DFT results

| Compound | System | Method | Remark | Result |
|---|---|---|---|---|
| the gas-phase dissociative ionization e⁻ + RhCp(vtms)(CO) → RhCp(CO)⁺ + SiMe3(vinyl) + 2 e⁻ | vtms: vinyltrimethylsilane | B2GP-PLYP-D3(BJ)//ωB97X-D3(BJ) | not checked against measurements | minimum energy thermochemically required for the reaction at 0 K 9.21 eV |
| amorphous In-Zn oxide (In:Zn = 1:1) | Zn atom (bonded to 4 O at 1.99 to 2.06 Å), defect-free, quenched sample 6 | LAK on r²SCAN geometries | such values missed their lab check; a learned potential made the glass | ⁶⁷Zn C_Q 35.2 MHz |
| dissociation of adsorbed NbF5 into adsorbed NbF4 and adsorbed F on the Si-terminated (10-12) surface of NbSi2 precovered with 13.7 F per nm² | 1.53 nm² cell | harmonic transition-state theory on rev-vdW-DF2 | this method missed its lab check on clean surfaces' barriers; the surface itself rearranges; the layer rearranges into a higher form than its reference, and a lower one may exist; may include a further rebuilding of the surface; no saddle, and the path may rise further; may be too fast, as any rise to the separated fragments isn't counted | log10 of the reactive sticking probability at 300 °C, assuming no blocking by the layer -27.1 |
| Zn-Ti co-doped wurtzite GaN with 8.33% Zn and 8.33% Ti on the cation sites | (0001) film at -2% biaxial strain, one quasi-random Ga40Zn4Ti4N48 cell, lowest unconstrained path found for polarization reversal in 48 formula units | r2SCAN | not checked against measurements | ferroelectric switching barrier 109.3 meV per formula unit |
| β-gallium(III) oxide | V_O–Li_Ga complex, charge +2, spin 1, on the Ga site with 4 O at a mean 1.84 Å and the O site with 3 Ga at a mean 1.91 Å, about Cs symmetry, nucleus: Ga with 6 O at 1.94 to 2.12 Å, 3.45 Å from the atom with the most spin, mean of 2 alike | r²SCAN on HSE06 geometries | - | ⁶⁹Ga quadrupolar coupling constant C_Q -19.6 MHz; spin-up minus spin-down electron count in the atom's Voronoi cell -0.002 electrons |
| MoO2I2* → MoO2I* + I* on Mo(111) | - | r²SCAN+rVV10//rev-vdW-DF2 | the same calculation in rev-vdW-DF2 missed its lab check; a bond is so stretched that an adsorbate may be little more than its pieces; it probably has a faster way to split | transition-state energy relative to the adsorbed reactant 0.58 eV |
| bare Cu(111) surface | I atom (bonded to C, and to 3 Cu of the surface) of intact adsorbed CF3I, coverage 1.14 per nm² | RPBE ΔSCF on r²SCAN+rVV10 geometries | not checked against measurements | BE(I 3d5/2) + Φ(adsorbate-free surface) − BE(I 3d5/2, I bonded to C in CF3I gas) -2.73 eV |
| bare Ta(110) | Si atom (in C6H14NSi; bonded to N, and to 4 Ta of the surface) of reacted SiH3(NiPr2) (split into C6H14NSi (on Ta) and 3 × H (on Ta)), coverage 0.81 per nm² | r²SCAN+rVV10 | other products may be lower | internuclear distance of the silicon-nitrogen bond 1.71 angstrom; length of the shortest bond from silicon to surface tantalum 2.50 angstrom; maximum Si–Ta bond distance to the substrate 2.85 angstrom; height above the topmost non-hydrogen atom of the adsorbate-free surface 1.8 angstrom |
| bixbyite indium(III) oxide | Mo_In defect, charge +1, spin 1, on the In site with 6 O at a mean 2.19 Å, about C2 symmetry, nucleus: In with 6 O at 2.12 to 2.30 Å, 3.39 Å from the atom with the most spin, mean of 2 alike | HSE06 | the isotropic part lacks core polarization | ¹¹⁵In isotropic hyperfine constant 75.7 MHz; ¹¹⁵In dipolar hyperfine coupling T (A∥ = A_iso + 2T) 1.30 MHz |
| amorphous Ga-Zn oxide (Ga:Zn = 1:1) | O atom (bonded to 4 Zn; 3.11 Å from the defect) at an O vacancy holding one H (charge +1; as H on metal; the missing O was bonded to 2 Ga and 2 Zn; nearest metals Ga at 1.8 Å, Ga at 2.1 Å, Zn at 2.4 Å, Zn at 2.4 Å and Zn at 3.5 Å) | LAK on r²SCAN geometries | such values missed their lab check; a learned potential made the glass | ¹⁷O QCC (C_Q) -1.10 MHz |
| 4H-silicon carbide | O_i–C_i complex, net spin 0 μB at charge +2 and 1 μB at charge +1 | r²SCAN + one-dimensional multiphonon theory with HSE06 coupling | from an extrapolated curve; other routes probably dominate; such values missed their lab check badly, and real capture can be far faster | direct multiphonon-emission cross section for conduction-band electron capture at 300 K, q = +2 1.2e-21 cm² |
| gas-phase ion-pair formation e⁻ + W(vtms)(CO)4 → W(CO)4⁻ + SiMe3(vinyl)⁺ + e⁻ | vtms: vinyltrimethylsilane | r²SCAN-D4//ωB97X-D3(BJ) | not checked against measurements | minimum energy thermochemically required for the reaction at 0 K 8.66 eV |
| amorphous mixed oxide of indium, gallium and zinc in the atomic proportions 4:1:1 | O atom (neighbours In at 2.02 Å (which has 5 O), In at 2.03 Å (6 O), Zn at 2.09 Å (5 O); 3.99 Å from the defect) at an O vacancy (charge +2; the missing O was bonded to 4 In; nearest metals In at 2.0 Å, In at 2.6 Å, In at 2.6 Å, In at 2.7 Å and In at 3.6 Å) | LAK on r²SCAN geometries | such values missed their lab check; a learned potential made the glass; includes a lasting rearrangement of the glass; the sign means little, as η is near 1 | ¹⁷O QCC (C_Q) 3.50 MHz; η_Q 0.99 |
| diamond(100)-(2×1) with each dimer atom capped by one H | etch step (*C)2(*CH)CH + HF(g) → (*C)(*CH)CHF + *CH (HF breaking the C-C back bond), 1.01 nm² cell | RPBE//r²SCAN+rVV10 | r2SCAN+rVV10 missed its lab check on barriers | energy barrier from the adsorbed reactants to the transition state 4.51 eV; transition-state energy relative to the separated reactants 4.57 eV; reverse activation energy 0.70 eV; overall barrier height (largest energy of any state relative to any preceding state) 4.57 eV |
| splitting of H2* into 2 H* on Si-terminated tetragonal WSi2(112) with Cl precoverage of 9.6 per nm² | 1.24 nm² cell | RPBE//rev-vdW-DF2 | the barrier may be far too high, as the path may not begin at the reactant's lowest pose; the saddle has no imaginary mode on a rigid slab; the surface itself rearranges; counts from the reactant's rearranged layer; the search may have missed a lower arrangement of the layer; may include a further rebuilding of the surface; DFT didn't follow the whole path | transition-state energy relative to the gas-phase reactant 0.96 eV |
| a-Si3N4 with 4.3 NH2/nm² and 4.3 NH/nm² | etch step (*N)SiF3 + H2O(g) → *NH + SiF3(OH)(g) (H2O breaking the last Si-N back bond; once the site has reacted with 2 HF), at the Si that starts bonded to F at 1.57, F at 1.58, F at 1.59 and N at 1.68 Å, whose 1.68 Å bond breaks, 1.16 nm² cell | RPBE//r²SCAN+rVV10 | not checked against measurements; its edge-sharing tetrahedra may be unusually reactive; one patch of a glass that a learned potential made; one site of one small amorphous model; the reference surface relaxed to a lower form; the surface is metastable, as it has a lower form | ΣE(isolated products) − ΣE(isolated reactants) -1.04 eV |